## amorphous Ga-Zn oxide (Ga:Zn = 1:2), O atom (bonded to 1 Ga and 2 Zn; 3.90 Å from the defect) at an O vacancy (charge 0; the missing O was bonded to 2 Ga and 1 Zn; nearest metals Ga at 1.6 Å, Ga at 1.6 Å, Zn at 2.9 Å, Zn at 3.4 Å and Zn at 3.4 Å)
LAK on r2SCAN geometries results
remark: such values missed their lab check; a learned potential made the glass; includes a lasting rearrangement of the glass
¹⁷O quadrupole coupling C_Q (eQV_zz/h): 4.65 MHz

## elementary step CHCHCHCHCCC* + O* → CCHCHCHCCC* + OH* on Mo(110)
harmonic transition-state theory on r2SCAN+rVV10//rev-vdW-DF2 results
remark: the same calculation in rev-vdW-DF2 missed its lab check on barriers
lg(k$_{f}$/s⁻¹) at 200 °C, site-normalised, unit coverages: -1.3
lg(k$_{f}$/s⁻¹) at 300 °C, site-normalised, unit coverages: 1.2
lg(k$_{f}$/s⁻¹) at 400 °C, site-normalised, unit coverages: 3.0
log10 of the backward rate constant in site⁻¹ s⁻¹ at 300 °C and unit coverages: 6.8

## gaseous GeCl2I⁻, singlet, anion of: dichloroiodogermyl radical
ωB97X-D3(BJ) results
distance from the germanium centre to a ligand chlorine atom: 2.279 Å
Ge-I internuclear distance: 2.665 Å
θ(Cl–Ge–Cl): 97 deg
Cl-Ge-I bond angle: 97 deg

## TiN(100) (clean surface), reaction C4H9S* → C4H9* + S* at a full inhibitor layer of butanethiol (bound by BuSH → C4H9S* + ½ H2; 5.6 per nm²), lateral cell area: 1.78 nm²
transition-state theory on rev-vdW-DF2//r2SCAN+rVV10 results
remark: r2SCAN+rVV10 missed its lab check on layers' densities and losses; the loss may only thin the layer; the product can fall back, so it assumes a further step that takes 1 s; the products may lie far above their lowest places
log10 of net reaction events per site per second at 150 °C, disregarding competing reactions: -26.4
log10 of net reaction events per site per second at 250 °C, disregarding competing reactions: -21.3
log10 of net reaction events per site per second at 350 °C, disregarding competing reactions: -17.8
log10 of net reaction events per site per second at 450 °C, disregarding competing reactions: -15.3

## the gas-phase dissociation ReO2Me → Re(O)Me + O
ωB97M-V//ωB97X-D3(BJ) results
remark: not checked against measurements
energy required to break the bond at T = 0 K: 6.69 eV

## CH$_{2}$CCH adsorbed on the N termination of epsilon-TaN(10$\bar{1}$1)
optB88-vdW//rev-vdW-DF2 results
remark: the same calculation in rev-vdW-DF2 missed its lab check
formation energy w.r.t. CH$_{4}$(g) + H$_{2}$(g): 1.40 eV

## otherwise H-terminated Si(001)-(2×1), reaction SiH2CH3* + H* → SiH2* + CH4(g) (elimination from an adsorbed fragment; the group's CH3 leaves with the other site's H) at the two atoms of one dimer (Si-SiH2CH3 and Si-H), 2.36 nm² slab cell
transition-state theory on ωB97M-V//r2SCAN+rVV10 results
remark: not checked against measurements; may be too high, as the path was followed without spin
common logarithm of the reaction rate constant over the barrier (s⁻¹) at T = 400 °C: -9.8
common logarithm of the reaction rate constant over the barrier (s⁻¹) at T = 600 °C: -4.6
common logarithm of the reaction rate constant over the barrier (s⁻¹) at T = 800 °C: -1.3
common logarithm of the reaction rate constant over the barrier (s⁻¹) at T = 1000 °C: 0.9

## V_O defect in the interface region of a-HfO$_{2}$ on a-InGaZnO$_{4}$, 1.5 Å into the amorphous HfO2 from interface 2, total charge 0, reaction: the O vacancy + H2 → 2 H on its cations
HSE06 hybrid DFT results
remark: one path at one site in one model; not checked against measurements
E$_{a}$,rev: 1.10 eV

## single H substituting for one O in amorphous In–Zn oxide of composition In:Zn = 1:2, mean over 5 sites with 2 In and 2 Zn nearby
HSE06 hybrid DFT results
remark: a learned potential made the glass; not checked against measurements
reaction energy per H atom for vacancy filling by H$_{2}$ gas (negative if favourable), vacancy charge +2 empty and +1 filled, E$_{F}$ at the conduction band minimum: -0.19 eV

## ZrHfO$_{4}$ [Pc], Au$_{\mathrm{i}}$ diffusion, an ordered alloy, path: the lowest for long-range travel along one line, charge +3
r2SCAN meta-GGA results
remark: depends on the cell's size; a rival form or path lies close; not checked against measurements
activation energy for migration under hydrostatic strain, volume change -1.5%: 1.808 eV
activation energy for migration under hydrostatic strain, volume change +1.5%: 1.931 eV
migration barrier E$_{m}$ (ε$_{biaxial}$ = -2%, (001) plane): 1.485 eV
migration barrier E$_{m}$ (ε$_{biaxial}$ = +2%, (001) plane): 2.286 eV
migration energy at -1% strain under uniaxial stress along [100]: 1.781 eV
migration energy at +1% strain under uniaxial stress along [100]: 1.960 eV

## SiC (polytype 3C, space group F-43m, dopant Ga, C-site dopant occupancy 6.25%, concentration 3.0×10²¹ cm⁻³), non-SOC calculation, ordered array of neutral impurities, host at its undoped r2SCAN lattice constants
TASK on r2SCAN geometries results
remark: not checked against measurements; its carriers are neither clearly free nor bound; the valence band edge is ill-defined
doping-induced shift of the lowest level of the split valence band edge (majority spin): -0.566 eV
spectral weight of the lowest level of the split valence band edge (majority spin): 59 %
majority-spin VB edge shift (doped − undoped), second-lowest split level: 1.461 eV
majority-spin spectral weight of the second-lowest level of the split valence band edge: 35 %

## H adatom on the Ir(111) surface with an initial CH$_{3}$C areal density of 3.9 nm⁻², simulation cell of 1.03 nm² in the surface plane
RPBE//rev-vdW-DF2 results
remark: the same calculation in rev-vdW-DF2 missed its lab check on clean surfaces
E$_{form}$ (ref. H$_{2}$(g)): -0.28 eV
change in adsorption energy relative to the clean surface (positive = weaker binding): 0.10 eV

## rutile TiO$_{2}$/SnO$_{2}$ (110) superlattice, repeat unit of 1 then 3 cation planes, zero applied stress, Pm symmetry, ideal rutile parent-cell axes, a ≤ b
r2SCAN+rVV10 results
remark: this method missed its lab check; undoped rutile TiO2 comes out much too soft
polar soft-mode frequency ω$_{SM}$ along a: 245 cm⁻¹
polar soft-mode frequency ω$_{SM}$ along b: 245 cm⁻¹
soft-mode frequency along the c axis: 68 cm⁻¹
relative contribution of the soft mode to the lattice dielectric constant along a: 0.25
soft-mode fraction of the ionic dielectric constant along b: 0.25
Δε$_{soft}$/ε$_{ion}$ along c: 0.42

## an isolated pair of neutral Al and Cl atoms, lowest electronic state found, relative to the separate atoms
scalar-relativistic MP2 results
remark: not checked against measurements
pair interaction energy at an interatomic distance of 1.5 Å: 2.418 eV
pair interaction energy at an interatomic distance of 1.6 Å: -0.840 eV
pair interaction energy at an interatomic distance of 1.8 Å: -4.146 eV

## Ga,Nb co-doped antipolar orthorhombic Pbca ZrO$_{2}$ with 12.5% Ga and 12.5% Nb on the cation sites, no applied stress, one SQS realization with cell contents Zr$_{24}$Ga$_{4}$Nb$_{4}$O$_{64}$
r2SCAN+rVV10 results
unit-cell volume per cation site: 32.64 Å³

## gaseous ICN⁻, doublet, anion of: cyanogen iodide
ωB97X-D3(BJ) results
Hirshfeld atomic charge of I: -0.38 e
Hirshfeld atomic charge of C: -0.20 e
Hirshfeld atomic charge of N: -0.42 e
integrated spin density on the I atom (Hirshfeld partitioning): 0.65
integrated spin density on the C atom (Hirshfeld partitioning): 0.35
integrated spin density on the N atom (Hirshfeld partitioning): 0.00